[r2SCAN] ordered In0.5Al0.5P0.5Sb0.5 in Pmm2, orthorhombic (remark: doubtful: it includes the strain energy of another functional's geometry): ΔE_f = -0.34 eV per atom
[PBE] AuPSn2O6 in Pmm2, orthorhombic: ΔE_f = -0.97 eV per atom
[PBE] VCoGe in P6_3/mmc, hexagonal: ΔE_f = -0.23 eV per atom
[PBE] GeScInS4 in R3m, rhombohedral (remark: doubtful: it includes the strain energy of another functional's geometry): ΔE_f = -0.87 eV per atom
[LDA] PbGeTe2 in R3m, rhombohedral: ΔE_f = -0.21 eV per atom
[LDA] InB5N6 in Amm2, orthorhombic (remark: doubtful: it includes the strain energy of another functional's geometry): ΔE_f = -0.95 eV per atom
[LAK] Ni3Pd3InSn in Pmm2, orthorhombic (remark: doubtful: it includes the strain energy of another functional's geometry): ΔE_f = 0.17 eV per atom
[MACE-MPA-0 (machine-learned potential)] MnSe in Fm-3m, cubic (remark: not the ground state): ΔE_f = -0.38 eV per atom; vs measured: formation enthalpy -37 kcal/mol (298 K)
[PBEsol] In2AlSb2As in P3m1, trigonal: ΔE_f = -0.11 eV per atom
[RPBE] CuGaTe2 in R3m, rhombohedral (remark: doubtful: it includes the strain energy of another functional's geometry): ΔE_f = -0.23 eV per atom; vs measured: CuGaTe2 (I-42d): formation enthalpy -168.2 kJ/mol
[vdW-DF-cx] SnZnO2 in P3m1, trigonal: ΔE_f = -1.35 eV per atom
[PET-OMAD-S (machine-learned potential)] MgTlH3 in Pm-3m, cubic: ΔE_f = 0.05 eV per atom
[PBEsol] hexagonal NiSe: ΔE_f = -0.30 eV per atom; vs measured: NiSe (phase not stated): formation enthalpy -14.7 kcal/mol (precipitated)
[RPBE] ordered Ga0.75Al0.25N in P-43m, cubic (remark: doubtful: it includes the strain energy of another functional's geometry): ΔE_f = -0.52 eV per atom
[MACE-MPA-0 (machine-learned potential)] ScSbSeTe2, atomically thin sheet: ΔE_f = -0.76 eV per atom
[PBE] Bi2CS in Cm, monoclinic: ΔE_f = 0.63 eV per atom
[rev-vdW-DF2] WTeO6 in Pmmn: ΔE_f = -1.43 eV per atom
[PBE] Au2NiIn in Pmmm, orthorhombic: ΔE_f = 0.00 eV per atom
[LDA] Hf2Zr2S3Se5, sheet (remark: doubtful: it includes the strain energy of another functional's geometry): ΔE_f = -1.48 eV per atom
[PBE+D3(BJ)] SrCd2Sb2 in P-3m1, trigonal: ΔE_f = -0.48 eV per atom
[MACE-MPA-0 (machine-learned potential)] Ca2GeO4 in P-3m1, trigonal: ΔE_f = -2.56 eV per atom
[PBE] LiGaS2 in P3m1, trigonal: ΔE_f = -0.71 eV per atom
[SevenNet-0 (machine-learned potential)] KCuMnN2 in P-4m2: ΔE_f = -0.08 eV per atom
[rev-vdW-DF2] ZrMoSTe3 in P3m1, trigonal: ΔE_f = -0.70 eV per atom